a mean-field microkinetic model on RPBE//rev-vdW-DF2 (worse than guessing on published processes) gives thermal ALD of Ir on Ir(111) from IrCl(CO)3, then NH3 (doses: 10 Pa for 2 s then 100 Pa for 10 s, with 5 s purges) (remark: this model missed its lab check; the model has no sink for the precursor's carbon, so any that stays limits growth; no growth of Ir; that may be false, as this functional puts deposition too far uphill) a net Ir loading per cycle at T = 100 °C of 0.00 atoms/nm².